Calculated properties

RbTlBr3 (C2/m) by DFT (r2SCAN) -> mass per unit volume 5.09 g/cc, energy relative to the most stable decomposition products 93 meV/atom, cohesive energy (E_coh) 2.54 eV atom⁻¹
Ca3C3Cl2 (C2/m) by r²SCAN+rVV10 -> mass per unit volume 2.53 g/cc, energy relative to the most stable decomposition products 78 meV/atom, cohesive energy (E_coh) 5.26 eV atom⁻¹
hexagonal NaSiB (P63/mmc) by r²SCAN+rVV10 -> mass per unit volume 2.17 g/cc, energy relative to the most stable decomposition products 68 meV/atom, cohesive energy (E_coh) 4.13 eV atom⁻¹, electronic density of states at the Fermi level N(E_F) 0.08 per eV per atom
hexagonal TmRu3B2 (P6/mmm) by DFT (PBE) -> mass per unit volume 10.44 g/cc, energy relative to the most stable decomposition products -11 meV/atom, electronic density of states at the Fermi level N(E_F) 0.61 per eV per atom
LiSr3BeAs3 (P21/m) by r²SCAN+rVV10 -> mass per unit volume 4.19 g/cc, energy relative to the most stable decomposition products 1 meV/atom, cohesive energy (E_coh) 3.72 eV atom⁻¹
monoclinic U11N9 (C2/m) by DFT (r2SCAN) -> mass per unit volume 14.71 g/cc, energy relative to the most stable decomposition products 48 meV/atom, cohesive energy (E_coh) 6.48 eV atom⁻¹, electronic density of states at the Fermi level N(E_F) 0.84 per eV per atom
triclinic Au2TcCl6 (P-1) by r²SCAN+rVV10 -> mass per unit volume 5.43 g/cc, energy relative to the most stable decomposition products 61 meV/atom, cohesive energy (E_coh) 3.12 eV atom⁻¹
tetragonal Co2O(SO4) (I41/amd) by r²SCAN+rVV10 -> mass per unit volume 4.32 g/cc
orthorhombic Rb2PdI3Cl (Amm2) by r²SCAN+rVV10 -> mass per unit volume 4.14 g/cc, energy relative to the most stable decomposition products 34 meV/atom, cohesive energy (E_coh) 2.91 eV atom⁻¹
orthorhombic BaCuO2 (Pnma) by DFT (r2SCAN) -> mass per unit volume 6.00 g/cc, cohesive energy (E_coh) 4.73 eV atom⁻¹
hexagonal LaNiP (P-6m2) by DFT (r2SCAN) -> mass per unit volume 6.60 g/cc, energy relative to the most stable decomposition products 19 meV/atom, cohesive energy (E_coh) 5.25 eV atom⁻¹, electronic density of states at the Fermi level N(E_F) 0.44 per eV per atom
pyrochlore AgSbO3 by DFT (r2SCAN) -> mass per unit volume 6.78 g/cc, energy relative to the most stable decomposition products -54 meV/atom, cohesive energy (E_coh) 3.94 eV atom⁻¹
triclinic CoN2O2F4 (P-1) by r²SCAN+U+rVV10 -> mass per unit volume 2.99 g/cc, energy relative to the most stable decomposition products 80 meV/atom, electronic density of states at the Fermi level N(E_F) 0.13 per eV per atom
tetragonal Gd2Ir5Be2Sn (P4/mbm) by DFT (r2SCAN) -> mass per unit volume 15.01 g/cc, energy relative to the most stable decomposition products 16 meV/atom, cohesive energy (E_coh) 6.18 eV atom⁻¹, electronic density of states at the Fermi level N(E_F) 0.35 per eV per atom
trigonal Os7ZnB2 (P3m1) by DFT (PBE) -> mass per unit volume 18.43 g/cc, cohesive energy (E_coh) 7.30 eV atom⁻¹, electronic density of states at the Fermi level N(E_F) 0.48 per eV per atom
CsAuHg (P63/mmc) by DFT (r2SCAN) -> mass per unit volume 8.23 g/cc, cohesive energy (E_coh) 1.84 eV atom⁻¹, electronic density of states at the Fermi level N(E_F) 0.242 per eV per atom